First-principles data

Calculations on an O atom (of a hydroxyl; neighbours In at 2.22 Å (which has 5 O), In at 2.30 Å (6 O), In at 2.45 Å (6 O); H at 0.986 Å; 0.99 Å from the defect) at interstitial H (charge +1; as a hydroxyl; nearest metals In at 2.6 Å, Ga at 2.6 Å, In at 2.6 Å, Ga at 2.6 Å and In at 2.9 Å) in amorphous oxide with a metal composition of In:Ga:Zn = 2:1:1 with r2SCAN (remark: not checked against measurements; a learned potential made the glass; includes a lasting rearrangement of the glass; without the cell's charged background, about 0.2 eV higher per unit of positive charge; with the core hole its sign may differ) yield an initial-state oxygen 1s core-electron binding energy minus its mean value in the film without defects of 0.79 eV and a change in the atom's initial-state O 1s binding energy on introducing the defect of 0.61 eV.
Calculations on slip by 1/2[1-10] on the (111) plane in CoSi₂ (space group Fm-3m, #225) (between atomic planes 1.57 Å apart, under 2% tensile biaxial strain in the plane) with LDA on r²SCAN geometries (remark: not checked against measurements) yield an unstable stacking-fault energy, relaxed only along the normal of 1727 mJ/m².
Calculations on the Al vacancy on Al-terminated D513 Cu2Al3(0001) (ideal cut) with PBEsol (remark: the same calculation in r2SCAN missed its lab check on pure metals' adatoms; another, rearranged cut of this plane is lower; this ideal face wouldn't be stable in equilibrium) yield an E_m of 0.57 eV and an activation energy Q for diffusion, formation plus migration, at exact stoichiometry and 300 °C of 1.98 eV.
With RPBE//rev-vdW-DF2, we obtain for the breakup of surface-bound CH₃F into surface-bound CH₃ and F fragments on (021)-oriented, Si-terminated C49 TiSi₂ (crystal axes chosen so that a < c < b) (remark: not checked against measurements) a reaction energy with each species adsorbed separately of -2.06 eV.
With r²SCAN+rVV10, we obtain for (111)-oriented polar orthorhombic Hf₀.₅Zr₀.₅O₂ (space group Pca2_1) between short-circuited (0001)-oriented ruthenium electrodes (6 cation planes thick, ordered alloy, hcp Ru strained to fit the film, abrupt single-domain model, polarization counted from cubic fluorite, polarized from bottom to top, with one added H atom just under cation plane 6 from the bottom (by its place in the cubic fluorite), one per 45 Å², neutral cell, planes counted from the interface that the polarization points away from) (remark: not checked against measurements) an out-of-plane polar cation–anion displacement in cation layer 1 of 0.15 Å, an out-of-plane polar cation–anion displacement in cation layer 2 of 0.18 Å, an out-of-plane polar cation–anion displacement in cation layer 3 of 0.17 Å, an out-of-plane polar cation–anion displacement in cation layer 4 of 0.17 Å, an out-of-plane polar cation–anion displacement in cation layer 5 of 0.17 Å and an out-of-plane polar cation–anion displacement in cation layer 6 of 0.35 Å.
With r²SCAN+rVV10, we obtain for (001)-oriented polar orthorhombic Hf₀.₅Zr₀.₅O₂ (space group Pca2_1) between short-circuited (110)-oriented tungsten electrodes (8 cation planes thick, ordered alloy, bcc W strained to fit the film, abrupt single-domain model, polarization counted from cubic fluorite, with 1/2 N added for each outermost cation at its top interface) (remark: not checked against measurements; such voltages were far off in lab checks, mostly with the wrong sign) a built-in potential at zero displacement field (top minus bottom electron barrier) of 0.06 V.
Calculations on the near-interface arsenic dangling bond (backed by two gallium atoms and one aluminum atom) in a stack of Al₂O₃ on arsenic-terminated GaAs(001) (1.0 Å into the GaAs from interface 2, the lower As-terminated (001) face of GaAs against Al2O3, total charge 0, reaction: As• + H2O → As-OH + H) with HISS (remark: one path at one site in one model; the released atom ends up bonded, not free; an end point may not be fully relaxed; more than one step, with one saddle converged; the path dips below its start; the reactants have a lower arrangement; not checked against measurements) yield a forward energy barrier of 1.14 eV.
With DD-r²SCAN, we obtain for a Zn substitutional on Al paired with a H interstitial defect (Zn(Al)–Hᵢ) in wurtzite AlN (space group P6₃mc, #186) (in its lowest form at each charge) (remark: not checked against measurements) a relaxation volume in charge state 0 of 8.1 Å³, a rate of change of formation energy with (001) in-plane biaxial tensile strain at charge 0 of -119 meV/% and a formation energy change per unit tensile strain under [100] uniaxial stress, defect charge 0 of -42 meV/%.